Computed values

Calculations on O1 P4 Sc5 [I4, No. 79] with MACE-MPA-0 (machine-learned potential) yield an elastic constant C44 of 55.60 GPa and a Poisson's ratio (Hill average) of 0.178.
Calculations on Cu1 Gd1 Ge1 [P6₃/mmc, No. 194] with PET-OMat-S (machine-learned potential) yield an elastic constant C44 of 54.87 GPa, a Poisson's ratio (Hill average) of 0.237, a longitudinal speed of sound in a polycrystal of 4.259 km/s, a transverse speed of sound in a polycrystal of 2.500 km/s and an elastic Debye temperature of 305.2 K.
Calculations on Ag1 Al1 Zr1 [I4mm, No. 107] with EAM (force field) yield an elastic constant C44 of 37.17 GPa, a Poisson's ratio (Hill average) of 0.405, a longitudinal speed of sound in a polycrystal of 4.005 km/s, a transverse speed of sound in a polycrystal of 1.599 km/s and an elastic Debye temperature of 201.2 K.
With PET-OMat-S (machine-learned potential), we obtain for Al2 Sr1 Te4 [P4/nbm, No. 125] an elastic constant C44 of 15.20 GPa, a Poisson's ratio (Hill average) of 0.246, a longitudinal speed of sound in a polycrystal of 2.989 km/s, a transverse speed of sound in a polycrystal of 1.735 km/s and an elastic Debye temperature of 176.6 K.
With EAM (force field), we obtain for Co1 Fe1 Ni2 Pt4 [I4/mmm, No. 139] an elastic constant C44 of 89.85 GPa, a Poisson's ratio (Hill average) of 0.379, a longitudinal speed of sound in a polycrystal of 4.220 km/s, a transverse speed of sound in a polycrystal of 1.861 km/s and an elastic Debye temperature of 267.9 K.
Calculations on TiNi8 [I4/mmm] with EAM (force field) yield an elastic constant C44 of 111.1 GPa, a Poisson's ratio (Hill average) of 0.303, a longitudinal speed of sound in a polycrystal of 5.690 km/s, a transverse speed of sound in a polycrystal of 3.027 km/s and an elastic Debye temperature of 447.0 K.
With vdW-DF2, we obtain for Ca1 O6 Pb1 Sr1 Zr1 [R3, No. 146] an elastic constant C44 of 51.99 GPa, a highest zone-centre vibration of the computed cell of 624.4 cm⁻¹, a Poisson's ratio (Hill average) of 0.286, a longitudinal speed of sound in a polycrystal of 5.572 km/s, a transverse speed of sound in a polycrystal of 3.051 km/s and an elastic Debye temperature of 408.6 K.
With SevenNet-l3i5 (machine-learned potential), we obtain for Ge1 Ni2 Sb1 Zr2 [I4̄2d, No. 122] an elastic constant C44 of 30.68 GPa, a Poisson's ratio (Hill average) of 0.372, a longitudinal speed of sound in a polycrystal of 5.051 km/s, a transverse speed of sound in a polycrystal of 2.282 km/s and an elastic Debye temperature of 289.4 K.
With PET-OMat-S (machine-learned potential), we obtain for Cr3 W1 Zr2 [R3̄m, No. 166] an elastic constant C44 of 56.60 GPa, a highest zone-centre vibration of the computed cell of 327.2 cm⁻¹, a Poisson's ratio (Hill average) of 0.343, a longitudinal speed of sound in a polycrystal of 5.292 km/s, a transverse speed of sound in a polycrystal of 2.588 km/s and an elastic Debye temperature of 343.4 K.
With PET-MAD-S 1.6 (machine-learned potential), we obtain for Al1 Ta6 Ti8 [R3̄, No. 148] an elastic constant C44 of 34.49 GPa, a Poisson's ratio (Hill average) of 0.354, a longitudinal speed of sound in a polycrystal of 4.415 km/s, a transverse speed of sound in a polycrystal of 2.099 km/s and an elastic Debye temperature of 270.6 K.
Calculations on Ge1 I6 Mn2 [P3̄1m, No. 162] with rVV10 (remark: not the ground state) yield an elastic constant C44 of 6.88 GPa, a largest spin moment on one atom of 4.517 μB and a Poisson's ratio (Hill average) of 0.287.
With rVV10, we obtain for Br4 Co3 Rh1 Te4 [R3m, No. 160] an elastic constant C44 of 7.43 GPa, a highest zone-centre vibration of the computed cell of 248.2 cm⁻¹, an energy of mixing from CoTeBr and RhTeBr in the R3m structure of 5.403 meV/atom and a Poisson's ratio (Hill average) of 0.300.
Calculations on Mg2 S1 Te1 [I4̄2d, No. 122] with PBEsol+D3 yield an elastic constant C44 of 19.88 GPa, a Poisson's ratio (Hill average) of 0.375, a longitudinal speed of sound in a polycrystal of 4.485 km/s, a transverse speed of sound in a polycrystal of 2.005 km/s and an elastic Debye temperature of 223.6 K.
Calculations on Br6 Ca1 Pb1 Tl2 [R3, No. 146] with DFT-PBEsol yield an elastic constant C44 of 7.76 GPa, a highest zone-centre vibration of the computed cell of 179.7 cm⁻¹, a Poisson's ratio (Hill average) of 0.385, a longitudinal speed of sound in a polycrystal of 2.345 km/s, a transverse speed of sound in a polycrystal of 1.013 km/s and an elastic Debye temperature of 103.5 K.
Calculations on Co1 Mo4 Nb5 [P4/mmm, No. 123] with PET-OMat-S (machine-learned potential) yield an elastic constant C44 of 41.66 GPa, a Poisson's ratio (Hill average) of 0.370, a longitudinal speed of sound in a polycrystal of 5.558 km/s, a transverse speed of sound in a polycrystal of 2.525 km/s and an elastic Debye temperature of 333.0 K.
Calculations on BaPdAg2In4 [R-3m] with DFT-PBEsol yield an elastic constant C44 of 22.75 GPa, a Poisson's ratio (Hill average) of 0.345, a longitudinal speed of sound in a polycrystal of 3.224 km/s, a transverse speed of sound in a polycrystal of 1.569 km/s and an elastic Debye temperature of 182.6 K.
Calculations on Pt4 Ta1 [I4/m, No. 87] with SevenNet-0 (machine-learned potential) yield an elastic constant C44 of 60.70 GPa, a highest zone-centre vibration of the computed cell of 124.5 cm⁻¹, a Poisson's ratio (Hill average) of 0.422, a longitudinal speed of sound in a polycrystal of 3.883 km/s, a transverse speed of sound in a polycrystal of 1.426 km/s and an elastic Debye temperature of 191.3 K.
With EAM (force field), we obtain for Ag4 Au4 Pd1 [I4/mmm, No. 139] an elastic constant C44 of 52.27 GPa, a Poisson's ratio (Hill average) of 0.384, a longitudinal speed of sound in a polycrystal of 3.548 km/s, a transverse speed of sound in a polycrystal of 1.538 km/s and an elastic Debye temperature of 202.9 K.
Calculations on Ni4 Pd1 [I4/mmm, No. 139] with PET-OMat-S (machine-learned potential) yield an elastic constant C44 of 116.0 GPa, a Poisson's ratio (Hill average) of 0.319, a longitudinal speed of sound in a polycrystal of 5.575 km/s, a transverse speed of sound in a polycrystal of 2.876 km/s and an elastic Debye temperature of 421.6 K.
Calculations on Be1 Cd4 S1 Se4 [I4̄, No. 82] with PET-OMAD-S+D3(BJ) (machine-learned potential) yield an elastic constant C44 of 27.77 GPa, a highest zone-centre vibration of the computed cell of 480.5 cm⁻¹, an energy of mixing from BeCd4Se5 and BeCd4S5 in the I-4 structure of 4.787 meV/atom, a Poisson's ratio (Hill average) of 0.357, a longitudinal speed of sound in a polycrystal of 3.954 km/s and a transverse speed of sound in a polycrystal of 1.864 km/s.
With EAM (force field), we obtain for Co2AgAl [P-6m2] an elastic constant C44 of 39.49 GPa, a Poisson's ratio (Hill average) of 0.338, a longitudinal speed of sound in a polycrystal of 5.019 km/s, a transverse speed of sound in a polycrystal of 2.481 km/s and an elastic Debye temperature of 343.6 K.
Calculations on Al4 Ga3 N7 [R3̄m, No. 166] with PET-OMat-S (machine-learned potential) yield an elastic constant C44 of 134.3 GPa and a Poisson's ratio (Hill average) of 0.211.
Calculations on MgSc5Ir4 [P4/mmm] with PET-MAD-S 1.6 (machine-learned potential) yield an elastic constant C44 of 63.09 GPa, a Poisson's ratio (Hill average) of 0.298, a longitudinal speed of sound in a polycrystal of 3.902 km/s, a transverse speed of sound in a polycrystal of 2.091 km/s and an elastic Debye temperature of 264.3 K.
With MACE-MPA-0 (machine-learned potential), we obtain for Ba2Ca2SbBiS [I4mm] an elastic constant C44 of 12.77 GPa, a Poisson's ratio (Hill average) of 0.224, a longitudinal speed of sound in a polycrystal of 3.455 km/s, a transverse speed of sound in a polycrystal of 2.060 km/s and an elastic Debye temperature of 204.5 K.
With MACE-MPA-0 (machine-learned potential), we obtain for Co5 Ir2 Rh3 [P3m1, No. 156] an elastic constant C44 of 91.31 GPa and a Poisson's ratio (Hill average) of 0.300.
With MACE-MPA-0 (machine-learned potential), we obtain for Ga1 In3 Pd18 Ta2 [I4/mmm, No. 139] an elastic constant C44 of 84.33 GPa, a highest zone-centre vibration of the computed cell of 215.4 cm⁻¹, an energy of mixing from TaPd9Ga2 and TaPd9In2 in the I4/mmm structure of 6.562 meV/atom, a Poisson's ratio (Hill average) of 0.318, a longitudinal speed of sound in a polycrystal of 4.640 km/s and a transverse speed of sound in a polycrystal of 2.397 km/s.
With DFT (r2SCAN), we obtain for Br6 Ca1 K1 Na1 Sr1 [R3, No. 146] an elastic constant C44 of 10.21 GPa, a highest zone-centre vibration of the computed cell of 190.0 cm⁻¹, an energy of mixing from KNaSr2Br6 and KNaCa2Br6 in the R3 structure of 2.787 meV/atom, a Poisson's ratio (Hill average) of 0.336, a longitudinal speed of sound in a polycrystal of 3.135 km/s and a transverse speed of sound in a polycrystal of 1.557 km/s.
Calculations on Co4 Ni1 Pd1 [P3m1, No. 156] with EAM (force field) yield an elastic constant C44 of 52.73 GPa, a Poisson's ratio (Hill average) of 0.350, a longitudinal speed of sound in a polycrystal of 5.182 km/s, a transverse speed of sound in a polycrystal of 2.488 km/s and an elastic Debye temperature of 365.3 K.
Calculations on Co1 Mo1 Ta2 [P4/mmm, No. 123] with MACE-MPA-0 (machine-learned potential) yield an elastic constant C44 of 49.97 GPa, a Poisson's ratio (Hill average) of 0.340, a longitudinal speed of sound in a polycrystal of 4.660 km/s, a transverse speed of sound in a polycrystal of 2.297 km/s and an elastic Debye temperature of 307.7 K.
With EAM (force field), we obtain for TiCu2 [P63/mmc] an elastic constant C44 of 38.53 GPa, a Poisson's ratio (Hill average) of 0.327, a longitudinal speed of sound in a polycrystal of 5.159 km/s, a transverse speed of sound in a polycrystal of 2.616 km/s and an elastic Debye temperature of 366.5 K.
Calculations on Br2 Cs1 K1 O8 [R3̄m, No. 166] with SevenNet-l3i5 (machine-learned potential) yield an elastic constant C44 of 2.79 GPa, a highest zone-centre vibration of the computed cell of 850.5 cm⁻¹, a Poisson's ratio (Hill average) of 0.376, a longitudinal speed of sound in a polycrystal of 2.331 km/s, a transverse speed of sound in a polycrystal of 1.040 km/s and an elastic Debye temperature of 128.1 K.
With DFT-PBEsol, we obtain for Cd2 Po1 Se1 [I4̄2d, No. 122] an elastic constant C44 of 17.96 GPa, a highest zone-centre vibration of the computed cell of 178.8 cm⁻¹, a Poisson's ratio (Hill average) of 0.366, a longitudinal speed of sound in a polycrystal of 3.025 km/s, a transverse speed of sound in a polycrystal of 1.391 km/s and an elastic Debye temperature of 146.3 K.